First-principles data

Q: What does DFT-PBEsol give for TaNbO2Br4I2 in Cm (remark: doubtful: it includes the strain energy of another functional's geometry)?
A: The energy of mixing ΔE_mix (reference states: NbOBr2I and TaOBr2I, both in space group C2/m) is -0.114 meV per atom.